[RPBE//rev-vdW-DF2] CCHC(O)CHCC* → CCHC(O)CHC* + C* on Rh(211): ETS − EIS, with the adsorbed reactant as initial state = 0.98 eV